{"formula": "CoSi2", "sg": "Fm-3m", "case": "Mn on Co's site", "xc": "DFT-PBEsol", "remark": "not checked against measurements", "formation energy relative to that of Mn's most stable site (extreme Co-rich limit, where a native defect costs no energy) [eV]": 1.33, "formation energy relative to that of Mn's most stable site (extreme Si-rich limit, where a native defect costs no energy) [eV]": 0.47, "formation energy relative to that of Mn's most stable site (chemical potentials midway between their two extremes) [eV]": 0.90}